First-principles data

- SrCa2Se3 (space group P-3m1): optB88-vdW mean electron effective mass 0.38 electron masses
- Li2HgSe (space group Fm-3m): evGW0@r2SCAN calculated band gap 0.20 eV
- HfAuZnIn (space group F-43m): PBEsol bulk modulus 123 GPa
- VIr2Ni2 (space group C2/m): optB88-vdW volume 12.8 Å³ per atom
- CaInAlTe4 (space group P4/nbm): PBEsol hole mass (harmonic mean over directions) 0.460 m_e, shear modulus (Hill average) 15.47 GPa, Young's modulus (Hill average) 39.17 GPa, elastic constant C11 40.87 GPa, elastic constant C12 22.66 GPa
- Al2S2IBr (space group Cm): HSE06+D3 lattice constant a 14.54 Å, lattice constant b 3.751 Å, lattice constant c 6.975 Å, density 2.998 g/cm³, mean distance to the nearest neighbour 2.310 Å, β of the conventional cell 108.9 °
- Ta4Mo3Pt (space group Pmmm): r2SCAN+D3(BJ)-ATM volume 16.5 Å³ per atom
- SrMgAg2In2 (space group P-3m1): PBEsol density of states within about 0.2 eV of the Fermi level 0.428 states/eV per atom, Drude plasma energy (mean over directions) 5.198 eV, Drude plasma energy (in the basal plane) 5.895 eV, Drude plasma energy (along c) 3.397 eV, resistivity times mean free path, ρλ (mean over directions) 14.90 10⁻¹⁶ Ω m², resistivity times mean free path, ρλ (in the basal plane) 12.14 10⁻¹⁶ Ω m²
- Ti2AgCuAl2 (space group P-6m2): EAM (force field) (remark: doubtful: it relaxed to a cell whose proportions differ from the given one's by over 8%) volume 17.1 Å³ per atom
- Nb4MoWC2N4 (space group Cm): PBEsol bulk modulus 345 GPa
- Ta2NbV2 (space group Amm2): PBEsol mean distance from Nb to its 8 nearest neighbours 2.747 Å
- InGa4PAs4 (space group R3m), at 1 GPa: PBEsol lowest optical phonon at the zone centre (negative if imaginary) 35.87 cm⁻¹
- SnSiC (space group P-3m1), +1.5% uniaxial strain along [1-100]: SOGGA density of states within about 0.2 eV of the Fermi level 0.138 states/eV per atom, energy relative to the unstrained cell 1.947 meV/atom, uniaxial stress, positive in tension 2.495 GPa
- Ta6C5 (space group C2/m): PET-OMAD-S (machine-learned potential) (remark: without LO-TO splitting) highest zone-center phonon frequency 714 cm⁻¹
- NbV2N (space group C2/m): LDA (remark: doubtful: it includes the strain energy of another functional's geometry) formation energy -0.91 eV per atom
- AgPt3Cu2Al2 (space group Fmmm): r2SCAN+SOC volume 14.0 Å³ per atom